Calculated properties

According to DD-PBE0 on HSE06 geometries, Ca on Hf's site next to Sn on Hf's site in monoclinic HfO2 [P21/c] (charge -1, spin 1/2, about C1 symmetry, nucleus: Hf with 7 O at 1.98 to 2.32 Å, 2.09 Å from the atom with the most spin) (remark: this charge is never the stable one; the isotropic part lacks core polarization) has an isotropic ¹⁷⁷Hf hyperfine coupling a of -23.4 MHz and an axial ¹⁷⁷Hf hyperfine coupling b (A∥ = a + 2b) of 0.93 MHz.